{"formula": "boron at the Σ11 [1-10](332) symmetrical tilt grain boundary in body-centered cubic tungsten", "case": "solute in interstitial positions, 1.06 per nm² of boundary area", "xc": "r²SCAN", "nearest-neighbor B-W distance (shortest) [Å]": 2.15, "Bader charge qB of the B impurity [e]": -1.06, "expansion normal to the boundary relative to the clean boundary [Å]": 0.09}